NpCo2B6 (Immm, No. 71) by r²SCAN => states at Fermi level with spin-orbit coupling 0.24 per eV per atom
Fr3CoBr5 (I4/mcm) by r2SCAN+U+rVV10 => calculated band gap 3.10 eV